DFT results

Compound  Space group  Case  Method  Remark  Result
GaPt2Ti  Pmmn, No. 59  neutral gallium-on-titanium antisite, 32-atom simulation cell  HISS  -  density of states within about 0.4 eV of the Fermi level 0.354 states/eV per atom
TlCuF3  I4/mcm  neutral F vacancy (2-fold site), 30-atom cell  r2SCAN  -  density of states within about 0.4 eV of the Fermi level 0.300 states/eV per atom
Ga3Al3NAs5  Pm  -  HSE06  -  density of states within about 0.4 eV of the Fermi level 0.009 states/eV per atom
Mg4SnSb  P4/mmm  (101) surface, 15.7 Å film  LDA  -  work function 3.12 eV
MnRbP (101) surface  P4/nmm, No. 129  t_film = 14.5 Å  LDA  doubtful: it includes the strain energy of another functional's geometry  surface energy 0.78 J/m2
LiK2As  Cmcm, No. 63  neutral arsenic vacancy defect, 32-atom supercell, referenced to the pure elements  PBEsol  doubtful  formation energy 2.88 eV
Ni2YSb2 (100) surface  P4/nmm, No. 129  t_film = 4.4 Å  HSE06  -  work function 4.44 eV
CuLaS2 (11-20) surface  P3m1, No. 156  t_film = 10.1 Å  LDA  doubtful: it includes the strain energy of another functional's geometry  surface energy 0.66 J/m2
Ta2Ge  I4/mcm  (101) surface, 8.0 Å film  r2SCAN  -  mean distance to the nearest neighbour 2.594 Å; distance between the film's outermost nuclei 6.721 Å; shortest distance between two atoms 2.518 Å
CuCoRhIr  P3m1, No. 156  -  PBEsol  -  net magnetic moment 0.66 μB/atom
ScAsS (100) surface  P4/nmm, No. 129  t_film = 10.9 Å  LDA  -  calculated band gap 0.50 eV
antifluorite Li2S (110) surface  -  t_film = 22.1 Å  r2SCAN  -  ionization energy 5.69 eV